Calculated properties

Q: What does DFT-r2SCAN give for Y12Ni6Te [Im-3]?
A: The magnetic moment is 0.0 μB/atom.

Q: What does DFT-r2SCAN give for a neutral Cu-site vacancy (V_Cu) in ThCu2K2Te4 [C2/m, monoclinic]?
A: The change of the net moment by a vacancy is 0.00 μB.